DFT results

When a Si atom (bonded to 4 Si at 2.34 to 2.35 Å; 2.6 Å from the defect's centre; 6.5 Å into the Si from the interface) at interstitial H (charge -1; 8.2 Å into the Si from the interface) in a stack of SiO₂-on-silicon system with (110) substrate orientation is calculated with PBEsol ΔSCF on HSE06 geometries (remark: atoms' shifts narrowly missed their lab check; one small model of the interface; the frozen core made Si's shifts 12% too large in test molecules), the Si 2p core-level shift relative to the mean binding energy inside defect-free Si is -0.43 eV, the Si 2p binding energy shift due to initial-state effects, relative to the line averaged over the silicon interior before the defect is introduced is -0.41 eV and the final-state contribution to the Si 2p core-level shift relative to the mean line inside defect-free Si is -0.02 eV.